Formula	Symmetry	Theory	Imaginary part of the interband dielectric function at 3 eV	Imaginary part of the interband dielectric function at 5 eV
Rh₂IrInB	No. 123	DFT-r2SCAN	13	8.0